| crystal | space group | case | theory | remark | result |
|---|---|---|---|---|---|
| gaseous Ti(CH2Ph)Cl2 | - | name: (benzyl)dichlorotitanium | ωB97M-V//ωB97X-D3(BJ) | not checked against measurements | adiabatic IP (cation undergoes rearrangement) 6.84 eV |
| amorphous Si3N4 with surface densities of 4.3 F per nm² and 4.3 NH per nm² | - | C atom (bonded to 3 H and N; one of 2 alike) of intact adsorbed HNMe2, at a coverage of 0.86/nm² | PBEsol ΔSCF on r²SCAN+rVV10 geometries | not checked against measurements; one small patch, and a learned potential made the glass; the surface is metastable, as it has a lower form | ΔEB(C 1s) vs. C bonded to 3 H and N in gas-phase HNMe2 0.04 eV |
| tetragonal zirconium silicate | I4_1/amd | interstitial H, M_tot = 1 μ_B at q = 0, M_tot = 0 μ_B at q = -1, metastable state at q = 0 | DD-r²SCAN | one charge is never the lowest (negative U); one vibration describes it poorly; such barriers missed their lab check, and real ones can be far lower | classical electron capture barrier at charge 0 from the configuration coordinate diagram 0.08 eV; nonradiative electron capture barrier in the Marcus approximation, charge state 0 before capture 0.14 eV; hole capture barrier Eb (classical, CCD, initial charge state q = -1) 1.27 eV; Marcus hole-capture barrier, q = -1 0.32 eV |
| dissociation of adsorbed SiH3Cl into adsorbed SiH2Cl and H on Ni/Si-terminated NiSi(111) with 6.9 preadsorbed Cl atoms per nm² | - | A = 1.16 nm² | harmonic transition-state theory on RPBE//rev-vdW-DF2 | the layer rearranges into a higher form than its reference, and a lower one may exist | log10 kb (s⁻¹ per site, unit coverages) at 300 °C 7.6 |
| RuAl | Pm-3m | Mn-Mn pair (Mn on Al's site), CsCl type structure, 108-site supercell | DFT (r2SCAN) | not checked against measurements; the lone Mn would take another site where the host is poor in Ru | maximum binding energy among the configurations examined (attraction positive) -0.004 eV |
| reaction IrCp(CO)2* + H* → Ir(CO)2* + CpH* on Ir(100) | - | - | rev-vdW-DF2 | this method puts whole depositions too far uphill; an adsorbate's ring lies on the surface, and has nearly left its metal | reaction energy at infinite separation of the adsorbed species 0.07 eV |
| gaseous Cu(acac)(PMe3) | - | name: (acetylacetonato)(trimethylphosphine)copper | binary-encounter-Bethe (BEB) theory on Hartree-Fock orbitals with an ωB97M-V threshold | not checked against measurements; its ionization threshold is unsure | total electron impact ionisation cross-section at 8 eV 0.0731 Å²; total electron impact ionisation cross-section at 10 eV 0.666 Å²; total electron impact ionisation cross-section at 12 eV 1.38 Å²; total electron impact ionisation cross-section at 15 eV 3.10 Å²; total electron impact ionisation cross-section at 20 eV 8.40 Å²; total electron impact ionisation cross-section at 30 eV 17.2 Å² |
| monoclinic zirconia | P2_1/c | C-for-O substitution next to an Al-for-Zr substitution, charge state 0, total spin 1/2, O site with CN = 3 (avg. O–Zr 2.09 Å), point group ≈ C1 | PBEsol on HSE06 geometries | this charge is never the stable one | integrated spin density summed over all Al sites 0.01 electrons; integrated spin density summed over all C sites 0.66 electrons; integrated spin density summed over all O sites 0.24 electrons; integrated spin density summed over all Zr sites 0.09 electrons |